Simulation summary

Crystal  Symmetry  Case  Functional  Remark  Result
bixbyite Y$_2$O$_3$  -  chlorine on the oxygen site (ClO)  HSE  shallow levels aren't counted  highest stable charge 1 e; lowest stable charge -1 e
hexagonal Zr$_6$FeTe$_2$  P$\bar{6}$2m, hexagonal  (21$\bar{3}$0)-oriented surface, Zr termination above Zr, Zr, Te and Fe and, on the other side, Zr termination above Te, 2 Zr and Fe  r²SCAN  -  mean surface energy 1.29 J/m²; mean tensile surface stress averaged over directions 0.5 N/m
chalcopyrite MgGeSb$_2$  -  lithium on the magnesium site (LiMg), optimal growth conditions for forming the defect  r2SCAN+rVV10 with HSE06 band edges  -  formation energy with Fermi level at valence band top (charge 0) 0.99 eV; formation energy with Fermi level at valence band top (charge -1) 1.01 eV
cuprite (Cu$_2$O)  -  vacancy-vacancy pair (VO–VO)  HSE  -  binding energy (positive if they attract) (Fermi level at the valence band's top) 0.00 eV; binding energy (positive if they attract) (Fermi level at mid-gap) 0.00 eV; binding energy (positive if they attract) (Fermi level at the conduction band's bottom) 0.14 eV; binding energy (positive if they attract) (between neutral defects) 0.00 eV
4H-SiC  -  vanadium on the silicon site complexed with a silicon antisite on the carbon site  HSE  -  binding energy (positive if they attract) (Fermi level at the valence band's top) 1.67 eV; binding energy (positive if they attract) (Fermi level at mid-gap) 0.79 eV; binding energy (positive if they attract) (Fermi level at the conduction band's bottom) 0.55 eV; binding energy (positive if they attract) (between neutral defects) 0.79 eV
orthorhombic BaPtAs$_2$  Cmcm, orthorhombic  (110)-oriented surface, Ba termination above As  r²SCAN  -  tensile surface stress averaged over directions 1.1 N/m
NiGa2O4  P4122  (110) surface, ending in half a plane of Ga over NiGaO4, from the bulk band edges  HSE  -  ionization potential 7.01 eV
orthorhombic PtSnTe  Pca2$_1$, orthorhombic  iodine on the tellurium site (ITe), optimal growth conditions for forming the defect  r2SCAN with HSE06 band edges  further charges may be stable  formation energy with Fermi level in mid gap 1.12 eV